Computed values

At the r2SCAN level, K on Mg's site in MgZn3Se4 (P-43m) (an ordered alloy) shows a nearest-neighbour K–Se distance, charge state +1 of 2.95 Å, an off-center displacement of K (charge state +1) of 1.28 Å, a nearest-neighbour K–Se distance, charge state 0 of 2.83 Å, an off-center displacement of K (charge state 0) of 0.48 Å, a nearest-neighbour K–Se distance, charge state -1 of 2.90 Å and an off-center displacement of K (charge state -1) of 0.08 Å.